Calculated properties

## OZn, Mn$_{Zn}$ center, charge +2, spin 3/2, about Cs symmetry, nucleus: O with 1 Mn at 1.82 Å and 3 Zn at 2.04 to 2.12 Å, 1.82 Å from the atom with the most spin, mean of 2 alike
DD-PBE0 on HSE06 geometries results
¹⁷O A$_{iso}$: -12.1 MHz
anisotropic ¹⁷O hyperfine coupling constant b (A∥ = a + 2b): -4.53 MHz
e²qQ/h for ¹⁷O: -2.07 MHz
net spin within the atom's Voronoi cell: 0.065 electrons

## dissociative electron ionisation of an isolated OsO$_2$F molecule into OsOF⁺, atomic oxygen and 2 outgoing electrons
r2SCAN-D4//ωB97X-D3(BJ) results
remark: not checked against measurements; a ground state's spin is unsure
0 K thermochemical limit for the reaction: 16.09 eV

## anatase (O$_2$Ti), Y$_{Ti}$-N$_{O}$ associate, charge +1, C1 symmetry, local vibrational mode: the only one, mainly a stretch of O-N
PBEsol at r2SCAN's lattice results
remark: its lab check passed, but had no case like this
harmonic wavenumber ν̃: 1150 1/cm

## pristine Mo(110), full inhibitor layer of butanal (bound by butanal → C4H7O* + ½ H2), lateral cell area 1.54 nm², 5.9 molecules per square nanometre
r2SCAN+rVV10 results
work function Φ: 3.08 eV

## extra Si atom adsorbed on the terminating Si/Y layer of CrB-type YSi(001), bulk-terminated surface
RPBE results
remark: the same calculation in r2SCAN missed its lab check on pure metals' adatoms; this ideal face wouldn't be stable in equilibrium
migration energy along [100]: 1.58 eV
migration energy perpendicular to [100]: 1.69 eV

## clean Ge(001)-(2×1) surface, reaction Si (adatom) + Ge (top layer) → Si (top layer) + Ge (adatom) (an adatom's exchange into the top layer), 2.56 nm² supercell
HSE06-D3(BJ)//r2SCAN+rVV10 results
remark: not checked against measurements
energy change of the reaction: -0.15 eV
ΔE$_{rxn}$, product at the best site found: -0.28 eV

## NTi (#225), unsupported nanowire of diameter 0.48 nm with its axis along [111], made, wire stoichiometry Ti$_7$N$_7$, 14 atoms in the 1D unit cell, temperature 300 K, axial current flow
RPBE on rescaled r2SCAN geometries results
remark: not checked against measurements
conductance in the ballistic limit (Fermi energy shifted by -0.2 eV): 1.28 G₀
conductance in the ballistic limit (Fermi energy shifted by -0.1 eV): 1.14 G₀
conductance in the ballistic limit (Fermi energy shifted by +0.1 eV): 1.01 G₀
conductance in the ballistic limit (Fermi energy shifted by +0.2 eV): 0.508 G₀

## HNEt2 adsorbed on bare NiSi(010), in the setting Pnma, whose b is the shortest axis, coverage 0.89 per nm², intact
r2SCAN+rVV10 results
remark: the thin slab distorts; the surface is metastable, as it has a lower form
q$_{ads}$ (Bader, net): -0.07 e
change in surface work function due to the adsorbate: -1.21 eV

## bare bixbyite In2O3(111), reaction InCl3(NH3)* + NH3(g) → InCl3(NH3)2* at a top In atom (originally bonded to 5 O), 1.78 nm² cell
rev-vdW-DF2//r2SCAN+rVV10 results
remark: not checked against measurements; a state may be metastable
energy change on ligand uptake: -1.12 eV

## an adlayer of NO on Co/Si-terminated CoSi(100), 1.17 nm² cell
optB88-vdW//rev-vdW-DF2 results
remark: not checked against measurements
coverage-averaged adsorption energy at 0.9/nm², per adsorbate, negative when stable: -2.47 eV
coverage-averaged adsorption energy at 3.4/nm², per adsorbate, negative when stable: -2.45 eV
coverage-averaged adsorption energy at 5.1/nm², per adsorbate, negative when stable: -2.38 eV
coverage-averaged adsorption energy at 6.8/nm², per adsorbate, negative when stable: -2.14 eV
coverage-averaged adsorption energy at 8.5/nm², per adsorbate, negative when stable: -1.92 eV
coverage-averaged adsorption energy at 13.7/nm², per adsorbate, negative when stable: -1.41 eV

## the gas-phase dissociation B(allyl)Me2⁻ → BMe2 + allyl⁻
ωB97M-V//ωB97X-D3(BJ) results
remark: not checked against measurements; the ion is at best metastable
dissociation energy (T = 0 K): 2.63 eV

## dissociative ionization of gaseous TiFCl$_3$ into TiCl$_3$ + F⁺ + 2 e⁻ by electron impact
B2GP-PLYP-D3(BJ)//ωB97X-D3(BJ) results
remark: not checked against measurements
0 K thermochemical limit for the reaction: 22.91 eV

## Ag (#225), suspended (110)-oriented film, 0.44 nm in thickness,, 3-monolayer film, J ∥ [1$\bar{1}$0], 300 K
r²SCAN results
remark: not checked against measurements
ballistic conductance per width G/W at -0.2 eV relative to the Fermi level: 5.38 G₀/nm
ballistic conductance per width G/W at -0.1 eV relative to the Fermi level: 5.47 G₀/nm
ballistic conductance per width G/W at +0.1 eV relative to the Fermi level: 5.65 G₀/nm
ballistic conductance per width G/W at +0.2 eV relative to the Fermi level: 5.71 G₀/nm

## third intermediate in the aqueous cleavage of the Ta-O bond of TaO(OH)2-OTaO(OH)2 (a cluster model of Ta2O5) by H2O2 (keeping its O-O bond), 3 further explicit waters, etchant at 1 mol/L, a path on which the metal first binds the new group; at this point: with the bond whole and a new group other than water on the metal
B3LYP-D4/C-PCM results
Ta–O distance to the leaving group: 1.974 angstrom

## GaInO$_4$Zn (#160), Ge$_{In}$ center
DD-RSH-CAM + a hydrogenic model with r2SCAN's band mass results
remark: the host's gap may be too wide; this method missed its lab check
(1+/0) defect level above the top of the valence band: 4.44 eV
donor ionization energy (1+/0): 0.03 eV

## pristine Ru(0001), reaction RuO4 → RuO3* + O*, 1.01 nm² supercell, gas pressure 10 Pa
transition-state theory on r2SCAN+rVV10 results
remark: this method missed its lab check on sticking probabilities; a higher saddle may lie on the way; a lower, reacted state exists; other bonds change too; the path was followed in a higher electronic state
log10(k$_{rev}$/s⁻¹) at 250 °C: 8.9
log10 of the reaction probability per impingement at T = 250 °C: 0.0